Simulation summary

compound & symmetry & case & method & remark & result \\
\hline
Ge & - & B_{Ge}–Bi_{Ge}, at the measured lattice, charge 0, C3v symmetry, local vibrational mode: the highest of 2, 2-fold degenerate & r2SCAN & - & harmonic vibrational frequency shift on substituting ¹⁰B for the defect's ¹¹B 25.4 cm-1 \\
cubic Y₂O₃ & Ia-3 & Oᵢ–Oᵢ, charge -2, C1 symmetry, local vibrational mode: the highest of 4, mainly a stretch of O-O & r2SCAN & its lab check passed, but had no case like this & ¹⁶O → ¹⁸O isotope shift of the harmonic frequency (both defect O atoms substituted) -23.3 cm-1; harmonic ¹⁶O → ¹⁸O isotope shift for an O atom 1.48 Å from the defect O atom -26.8 cm-1 \\
indium phosphide (InP) & - & Si_{In}–V_{P}, charge +1, Cs symmetry, local vibrational mode: the 3rd highest of 5, in a phonon gap & r2SCAN & its lab check passed, but had no case like this & isotopic shift Δν in the harmonic approximation (³⁰Si relative to ²⁸Si at the Si atom of the defect) -1.7 cm-1 \\
gallium phosphide (GaP) & - & V_{P}–Hᵢ, charge +2, C3v symmetry, local vibrational mode: the highest of 2, mainly a stretch of Ga-H & r2SCAN & - & Δω_harm (H→D at the defect) -447.2 cm-1; harmonic H/D frequency ratio with the defect's H replaced by D 1.405 \\
zinc-blende GaAs & F-43m & O on As's site next to a vacancy of Ga, charge 0, C3v symmetry, local vibrational mode: the only one, 2-fold degenerate & r2SCAN & a nearby empty level may soften the modes too much; another spin is lower in r2SCAN & isotopic shift in harmonic frequency when the defect's ¹⁶O is replaced by ¹⁸O -21.8 cm-1 \\
rhombohedral AlLaO₃ & - & N_{O}–Si_{Al}, charge +4, C1 symmetry, local vibrational mode: the 3rd highest of 5 found about its light atoms, shared by the defect's N and Si & r2SCAN & its lab check passed, but had no case like this & isotopic shift Δν in the harmonic approximation (³⁰Si relative to ²⁸Si at the Si atom of the defect) -9.9 cm-1; Δω_harm (¹⁴N → ¹⁵N at the defect N) -10.2 cm-1 \\
4H-SiC & P6₃mc & Si_{C}–V_{C}, 4H polytype, charge -1, C1 symmetry, local vibrational mode: the highest of 2, mainly a stretch of Si-Si, in a phonon gap & r2SCAN & its lab check passed, but had no case like this & isotopic shift Δν in the harmonic approximation (³⁰Si relative to ²⁸Si at the Si atom of the defect) -9.2 cm-1; Δω (²⁸Si → ³⁰Si), harmonic, at one Si atom 2.16 Å from the defect's Si -4.5 cm-1 \\
2H-WSe₂ & P6₃/mmc & N_{Se}–N_{Se}, 2H polytype, at the measured lattice, charge 0, Cs symmetry, local vibrational mode: the 2nd highest of 8, shared by the defect's N and N & r2SCAN & - & harmonic isotopic shift on replacing both ¹⁴N atoms of the defect with ¹⁵N -19.2 cm-1 \\
gallium nitride (GaN) & - & B_{Ga}–Beᵢ, charge +2, Cs symmetry, local vibrational mode: the 11th highest of 13, in a phonon gap & r2SCAN & its lab check passed, but had no case like this & harmonic vibrational frequency shift on substituting ¹⁰B for the defect's ¹¹B 5.6 cm-1 \\
C & Fd-3m & As_{C}–Cᵢ, charge +2, C1 but nearly Cs symmetry, local vibrational mode: the 2nd highest of 3 found about its light atoms & r2SCAN & - & ¹²C→¹³C isotope shift of the harmonic frequency for the defect's C atom -29.5 cm-1; harmonic frequency shift on substituting ¹³C for ¹²C at a neighbouring site 1.35 Å from the defect C atom -18.2 cm-1 \\
zinc-blende ZnS & - & S_{Zn}, charge +2, Cs symmetry, local vibrational mode: the 3rd highest of 3 found about its light atoms, mostly of atoms other than the defect's S, in a phonon gap & r2SCAN & its lab check passed, but had no case like this; the structure may be metastable in r2SCAN; the ground state's spin is unsure; the defect has a further local mode, which wasn't calculated & Δω_harm (³²S → ³⁴S, defect S atom) -0.4 cm-1; isotope shift of the harmonic wavenumber (³⁴S in place of ³²S at an S 1.98 Å from the defect's S) -2.5 cm-1 \\
BN & F-43m & C_{B}–Hᵢ, charge 0, C3v symmetry, local vibrational mode: the highest of 2, mainly a stretch of C-H & r2SCAN & rough, as the stretch pulls hard on its neighbours & Δω_harm (H→D at the defect) -751.9 cm-1; harmonic H/D frequency ratio with the defect's H replaced by D 1.366; ¹²C→¹³C isotope shift of the harmonic frequency for the defect's C atom -5.2 cm-1 \\